TaW₅ [Cmmm] by PBE+rVV10L (remark: doubtful: it includes the strain energy of another functional's geometry) => formation energy per atom -0.07 eV/atom